Computed values

We ran scalar-relativistic ωB97M-V on a two-atom system of uncharged Ti and Br in free space (lowest electronic state found, spin-unrestricted) (remark: unlike r2SCAN's) and found that its net number of unpaired spins (1.2 Å apart) is 3 and its net number of unpaired spins (2 Å apart) is 1.

When a Nb_Hf center in hafnon (HfSiO4) (in the growth that favours it most, with chemical potentials relative to the elements of -1.35 eV for Nb and -4.62 eV for Hf) is calculated with r2SCAN with HSE06 band edges (remark: not checked against measurements), the formation energy with Fermi level at valence band top (charge +1) is -3.36 eV, the formation energy with Fermi level at valence band top (charge 0) is 0.62 eV, the formation energy with Fermi level at valence band top (charge -1) is 6.12 eV and the formation energy with Fermi level in mid gap is 0.27 eV.

We ran ωB97X-D3(BJ) on gaseous SeO(OH)2 (name: dihydroxooxoselenium) and found that its zero-point energy is 0.851 eV, its lowest harmonic wavenumber is 192 cm-1 and its highest harmonic wavenumber is 3782 cm-1.

When [Fe(C2H5O7P2)(OH)(H2O)3]- (solvent: water) (octahedral, sextet, ligand bound by 2 phosphoryl O, protonated at alcohol O and phosphoryl O; ligand, in any protonation state: 1-hydroxyethane-1,1-diphosphonate) is calculated with ωB97M-V/SMD//B3LYP-D4 with no outer waters, the HOMO energy is -9.520 eV, the LUMO energy (may be a diffuse state) is -0.657 eV, the continuum solvation energy is -465.5 kJ/mol and the dipole moment (about the center of mass) is 20.29 D.

We ran r2SCAN meta-GGA on an O atom (bonded to 1 In, 1 Ga and 1 Zn at 1.86 to 2.09 Å) in amorphous InGaZnO4 (cooled at 270 K/ps) (defect-free, quenched sample 1) (remark: such values missed their lab check; a learned potential made the glass) and found that its quadrupole coupling C_Q of ¹⁷O is 5.34 MHz and its field-gradient asymmetry η is 0.18.

We ran HSE06 ΔSCF on r2SCAN geometries on an O_i center in w-AlN (charge 0, atom: N with 1 O at 1.47 Å and 3 Al at 1.84 to 2.00 Å, 1.5 Å from the defect) (remark: such values missed their lab check) and found that its core-level N 1s binding-energy shift (relative to the perfect crystal) is 1.45 eV.

We ran transition-state theory on optB88-vdW//r2SCAN+rVV10 on the reaction Hf(NO3)4 → HfN4O12* (with its ring open) at a full inhibitor layer of acetic acid (bound by AcOH → C2H3O2* + ½ H2; 7.6 per nm²), less one molecule per cell, on bare Ru(0001) (1.57 nm² cell, gas at 10 Pa) (remark: not checked against measurements; from a constrained structure, not a true saddle; the adsorbed precursor is ionized, so this holds only at about one per cell; the top may be a constrained point on the way into the layer; with estimated vibrations) and found that its Arrhenius activation energy of the reaction from the adsorbed state (250 °C) is 0.59 eV and its log10 of the rate constant of the reaction from the adsorbed state in s⁻¹ (250 °C) is 6.6.

When the surface reaction RhCl(PF3)_ads → RhCl_ads + PF3_ads on Rh(111) with an I precoverage of 4.0 × 10¹⁴ atoms/cm² (1.01 nm² cell) is calculated with RPBE//rev-vdW-DF2 (remark: the barrier may be too high, as the path starts above the reactants' lowest state), the activation barrier from the adsorbed reactant is 1.48 eV, the reverse activation barrier from the separately adsorbed products is 1.40 eV and the energy of the transition state less that on the clean surface, both relative to the gas is 1.40 eV.

We ran r2SCAN meta-GGA on vacancy-mediated lithium diffusion in Ti5Si3 (P63/mcm) (on Ti's site, paired with a vacancy of Ti) and found that its magnetic moment of Li (in the lowest state) is 0.0 μB, its relaxation volume (in the lowest state) is -8.6 Å³, its shortest Li-Ti distance (in the lowest state) is 2.56 Å and its shortest Li-Si distance (in the lowest state) is 2.59 Å.

We ran DFT (PBEsol) on w-AlN:Sc with Sc at 33.3% of cation sites ((0001) film at +3% biaxial strain, one quasi-random Al32Sc16N48 cell) (remark: not checked against measurements) and found that its longitudinal sound speed along c at open circuit is 8.00 km/s.

We ran ωB97M-V//ωB97X-D3(BJ) on the gas-phase dissociation Sb(OEt)3⁺ (rearranged) → Sb(OEt)2⁺ + OEt (remark: not checked against measurements; a structure keeps a stray imaginary mode) and found that its dissociation energy at 0 K is 1.63 eV.

We ran RPBE + a wind-force scattering model on the vacancy-mediated Ti self-diffusion jump in TiSi2 (Cmcm) (3.53 Å jump with fractional vector 1, 0, 0) (remark: the same calculation in r2SCAN missed its lab check; its sign is often wrong in transition metals) and found that its electron-wind coefficient K, the wind's effective charge times the resistivity (negative if pushed along the electron flow) (current along the jump) is -409 μΩ cm.

We ran HSE06 on r2SCAN geometries on an H atom (neighbours Zn at 1.68 Å (which has 3 O), Zn at 1.72 Å (3 O); nearest O at 2.83 and 2.93 Å) at an O vacancy holding one H (charge -1; as H on metal; the missing O was bonded to 1 In and 2 Zn; nearest metals Zn at 1.9 Å, Zn at 1.9 Å, In at 2.5 Å, Zn at 3.0 Å and Ga at 3.1 Å) in a-InGaZnO (In:Ga:Zn = 1:1:4) (remark: such values missed their lab check, which had only other elements; a learned potential made the glass; metals trap two of the electrons, and in HSE06 such forms are almost never as stable as charge +1; includes a lasting rearrangement of the glass) and found that its quadrupole coupling C_Q of ²H is 0.050 MHz and its field-gradient asymmetry η is 0.73.

We ran PBE0-D3(BJ)//ωB97X-D3(BJ) on the gas-phase dissociative electron attachment e⁻ + Zr(NMe2)(OH) → Zr(OH) + NMe2⁻ (remark: not checked against measurements; a ground state's spin is unsure) and found that its thermochemical threshold energy at 0 K is 3.41 eV.

We ran HSE06 hybrid DFT on an As_Si-C_Si pair in quartz (SiO2) (P3221) (charge 0, spin 1/2, about C1 symmetry, nucleus: Si with 4 O at 1.61 to 1.62 Å, 3.18 Å from the atom with the most spin) (remark: this charge is never the stable one; the isotropic part lacks core polarization) and found that its principal ²⁹Si hyperfine value (smallest in size) is -1.14 MHz, its principal ²⁹Si hyperfine value (middle in size) is -1.39 MHz and its principal ²⁹Si hyperfine value (largest in size) is -7.12 MHz.

When SiCl3OH adsorbed on Si-terminated tetragonal MoSi2(112) is calculated with RPBE//rev-vdW-DF2 (remark: the same calculation in rev-vdW-DF2 missed its lab check), the adsorption energy (negative if bound) is 0.11 eV and the formation energy (against H2O(g), SiH4(g), HCl(g) and H2(g)) is -2.72 eV.